Simulation summary

the reaction Ti(CH3)Br3* + H* → TiBr3* + CH4* on Al-terminated Al3Ti(110) was studied in harmonic transition-state theory on optB88-vdW//rev-vdW-DF2 (remark: the same calculation in rev-vdW-DF2 missed its lab check on barriers; the program warned about an electronic state), where its log10 of the backward rate constant in s⁻¹ (300 °C, per site at unit coverages) equals 0.1.
Within harmonic transition-state theory on r2SCAN+rVV10//rev-vdW-DF2, the conversion of surface-bound IrF6 and BH2 into surface-bound IrF5 and BH2F on Ir(211) (remark: the same calculation in rev-vdW-DF2 missed its lab check on barriers; a bond is so stretched that an adsorbate may be little more than its pieces; DFT didn't follow the whole path; further bonds break past the saddle) is found to have a log10 of the backward rate constant in s⁻¹ (300 °C, per site at unit coverages) of -5.5.
AlH2Br* → AlHBr* + H* on Mo(110) was studied in harmonic transition-state theory on optB88-vdW//rev-vdW-DF2 (remark: the same calculation in rev-vdW-DF2 missed its lab check on barriers; a bond is so stretched that an adsorbate may be little more than its pieces), where its log10 of the backward rate constant in s⁻¹ (300 °C, per site at unit coverages) equals 10.7.
Within harmonic transition-state theory on r2SCAN+rVV10//rev-vdW-DF2, H–H bond cleavage (H2* → 2 H*) on Ru(0001) at a Cp precoverage of 2.5 per nm² (A = 1.59 nm²) (remark: the same calculation in rev-vdW-DF2 missed its lab check on clean surfaces' barriers) is found to have a log10 of the backward rate constant in s⁻¹ (300 °C, per site at unit coverages) of 3.4 and a log10 of the reaction probability per collision from the gas (300 °C, if the layer doesn't block it) of 0.0.
Within harmonic transition-state theory on rev-vdW-DF2, SiH2Cl2* → SiH2Cl* + Cl* on Si-terminated C54-TiSi2(111) with 8.8 Br/nm² preadsorbed (A = 1.36 nm²) (remark: this method missed its lab check on clean surfaces' barriers; the surface itself rearranges; an adsorbed state may be short-lived; the layer has a lower arrangement that the search missed; counts from the reactant's rearranged layer; the top may be too high, as its layer is in a higher form than the reactant's; the search may have missed a lower arrangement of the layer; may include a further rebuilding of the surface; the layer is metastable; only an estimate, as no saddle converged) is found to have a log10 of the backward rate constant in s⁻¹ (300 °C, per site at unit coverages) of -6.4.
CNH2(ads) → CNH(ads) + H(ads) on Al-terminated Al3Ta(110) was studied in harmonic transition-state theory on rev-vdW-DF2 (remark: this method missed its lab check on barriers; a lower minimum than the products' lies just after the saddle), where its log10 of the backward rate constant in s⁻¹ (300 °C, per site at unit coverages) equals 5.6.
Within harmonic transition-state theory on rev-vdW-DF2, the elementary step Si2H6* → SiH3SiH2* + H* on the Si termination of tetragonal MoSi2(112) at 19.4 nm⁻² Mo precoverage (A = 1.24 nm²) (remark: this method missed its lab check on clean surfaces' barriers; an adsorbed state may be short-lived; a pose with a barely broken bond is lower; the surface itself rearranges; the layer rearranges into a lower form than its reference; only an estimate, as no saddle converged) is found to have a log10 of the backward rate constant in s⁻¹ (300 °C, per site at unit coverages) of 5.6.
the surface reaction CH3NC(CH3)NC_ads → CH3CNCH3_ads + CN_ads at the Al/Rh-terminated (110) surface of RhAl was studied in harmonic transition-state theory on rev-vdW-DF2 (remark: this method missed its lab check on barriers; a lower minimum than the products' lies just after the saddle), where its log10 of the backward rate constant in s⁻¹ (300 °C, per site at unit coverages) equals 3.8.
Within harmonic transition-state theory on optB88-vdW//rev-vdW-DF2, AlClI3(ads) → AlI3(ads) + Cl(ads) on IrAl(110) with mixed Al/Ir termination (remark: the same calculation in rev-vdW-DF2 missed its lab check on barriers; the path may rise further; the barrier may be far too high, as the path may not begin at the reactant's lowest pose; only an estimate, as no saddle converged) is found to have a log10 of the backward rate constant in s⁻¹ (300 °C, per site at unit coverages) of 1.9.
H-precovered Rh(211) (15.0 × 10¹⁴ H cm⁻²): H2* → 2 H* (A = 1.07 nm²) was studied in harmonic transition-state theory on optB88-vdW//rev-vdW-DF2 (remark: the same calculation in rev-vdW-DF2 missed its lab check on clean surfaces' barriers; getting through the layer probably has a higher barrier), where its log10 of the backward rate constant in s⁻¹ (300 °C, per site at unit coverages) equals 7.9 and its log10 of the reaction probability per collision from the gas (300 °C, if the layer doesn't block it) equals -2.2.
the surface reaction CCCCC_ads → CCC_ads + C2_ads at the Ni/Si-terminated (111) surface of NiSi was studied in harmonic transition-state theory on optB88-vdW//rev-vdW-DF2 (remark: the same calculation in rev-vdW-DF2 missed its lab check on barriers), where its log10 of the backward rate constant in s⁻¹ (300 °C, per site at unit coverages) equals -1.9.
the reaction cyclo[CH2CH2CH2CH2CH2CH2]* → cyclo[CH2CH2CH2CH2CH2CH]* + H* on Ni(111) was studied in harmonic transition-state theory on RPBE//rev-vdW-DF2, where its log10 of the backward rate constant in s⁻¹ (300 °C, per site at unit coverages) equals 10.0 and its log10 of the reaction probability per collision from the gas (300 °C) equals -14.4.
Within harmonic transition-state theory on optB88-vdW//rev-vdW-DF2, the reaction SiCl2SiCl3* → SiCl3* + SiCl2* on Co/Si-terminated CoSi(100) (remark: the same calculation in rev-vdW-DF2 missed its lab check on barriers; the saddle has no imaginary mode on a rigid slab; the barrier may be far too high, as the path may not begin at the reactant's lowest pose) is found to have a log10 of the backward rate constant in s⁻¹ (300 °C, per site at unit coverages) of 7.2.
Within harmonic transition-state theory on rev-vdW-DF2, the reaction Cu(Cp)* + H* → Cu* + CpH* on Al-terminated θ-CuAl2(001) (remark: this method missed its lab check on barriers; the surface itself rearranges; the saddle is only one stage's, and another may be higher; DFT didn't follow the whole path) is found to have a log10 of the backward rate constant in s⁻¹ (300 °C, per site at unit coverages) of 5.0.
Within harmonic transition-state theory on rev-vdW-DF2, the reaction N2H4* + F* → NH2NH* + HF* on W(110) (remark: this method missed its lab check on barriers) is found to have a log10 of the backward rate constant in s⁻¹ (300 °C, per site at unit coverages) of 8.2.
Within harmonic transition-state theory on RPBE//rev-vdW-DF2, the reaction Nb(Cp)* + H* → Nb* + CpH* on Si-terminated NbSi2(10-12) (remark: the surface itself rearranges; the saddle has no imaginary mode on a rigid slab; the saddle is only one stage's, and another may be higher; the barrier may be too low, as DFT didn't follow the whole path; DFT didn't follow the whole path) is found to have a log10 of the backward rate constant in s⁻¹ (300 °C, per site at unit coverages) of -1.4.
the reaction N2* → 2 N* on Sc/Si-terminated ScSi(010) (axes c < a < b) was studied in harmonic transition-state theory on RPBE//rev-vdW-DF2 (remark: a lower minimum than the products' lies just after the saddle; an earlier saddle may be higher; no saddle was found on the path), where its log10 of the backward rate constant in s⁻¹ (300 °C, per site at unit coverages) equals 3.6.
Within harmonic transition-state theory on rev-vdW-DF2, the reaction star-C4* → CCC* + C* on Ni-terminated δ-Ni2Si(100) (axes b < a < c) (star-C4: three bare carbon atoms around a fourth) (remark: this method missed its lab check on barriers) is found to have a log10 of the backward rate constant in s⁻¹ (300 °C, per site at unit coverages) of 4.5.
the reaction Mo((CH3)3CNH)(NH2)* + H* → Mo(NH2)* + (CH3)3CNH2* on Mo/N-terminated β-Mo2N(001) was studied in harmonic transition-state theory on rev-vdW-DF2 (remark: this method missed its lab check on barriers; only an estimate, as no saddle converged), where its log10 of the backward rate constant in s⁻¹ (300 °C, per site at unit coverages) equals 7.0.
the reaction TaH2Cp2* → TaH2(Cp)* + (Cp)* on Si-terminated TaSi2(10-12) was studied in harmonic transition-state theory on RPBE//rev-vdW-DF2 (remark: the surface itself rearranges; the barrier may be far too high, as the path may not begin at the reactant's lowest pose), where its log10 of the backward rate constant in s⁻¹ (300 °C, per site at unit coverages) equals -3.3.
Within harmonic transition-state theory on r2SCAN+rVV10//rev-vdW-DF2, the reaction Pt(cyclo[CH2CH2CHCHCH2CHCHCH])* → Pt* + cyclo[CH2CH2CHCHCH2CHCHCH]* on Si-terminated PtSi(011) (axes b < a < c) (remark: the same calculation in rev-vdW-DF2 missed its lab check on barriers; the surface itself rearranges; a much lower path may exist; no saddle, and the path may rise further) is found to have a log10 of the backward rate constant in s⁻¹ (300 °C, per site at unit coverages) of 9.3.
Br atom transfer from adsorbed SiH2Br2 to the Si-terminated (112) surface of tetragonal WSi2, leaving SiH2Br* was studied in harmonic transition-state theory on RPBE//rev-vdW-DF2, where its log10 of the backward rate constant in s⁻¹ (300 °C, per site at unit coverages) equals -1.8 and its log10 of the reaction probability per collision from the gas (300 °C) equals -8.3.